Calculated properties

* cesium gold selenide Cs3AuSe2 in R-3c: r2SCAN+rVV10 5p-projected electron count per Cs site in the occupied bands 6.0, cesium 5p band centre (filled states only, valence band top at zero) -8.55 eV, 5d-projected electron count per Au site in the occupied bands 9.6, gold 5d band centre (filled states only, valence band top at zero) -3.13 eV, 4p-projected electron count per Se site in the occupied bands 5.2, selenium 4p band centre (filled states only, valence band top at zero) -1.19 eV
* Na4CdTeO6 in C2: r2SCAN 2p-projected electron count per O site in the occupied bands 5.2, oxygen 2p band centre (filled states only, valence band top at zero) -1.90 eV
* rhodium iridium phosphide RhIrP6 in C2/m: r2SCAN 4d-projected electron count per Rh site in the occupied bands 8.0, Rh 4d-band center vs. E_F (occupied states) -4.55 eV, 5d-projected electron count per Ir site in the occupied bands 7.7, Ir 5d-band center vs. E_F (occupied states) -4.72 eV, 3p-projected electron count per P site in the occupied bands 3.4, P 3p-band center vs. E_F (occupied states) -5.43 eV
* Na2Cr(CO3)(SO4) in P21/m: r2SCAN+U 3d-projected electron count per Cr site in the occupied bands 4.4, chromium 3d band centre (filled states only, valence band top at zero) -1.61 eV, 2p-projected electron count per C site in the occupied bands 1.4, carbon 2p band centre (filled states only, valence band top at zero) -7.91 eV, 3p-projected electron count per S site in the occupied bands 1.2, sulfur 3p band centre (filled states only, valence band top at zero) -9.08 eV